Calculated properties

When CrW3C2N2 [P3m1] is calculated with rSCAN, the DOS within ~0.2 eV of E_F is 0.335 states/eV per atom.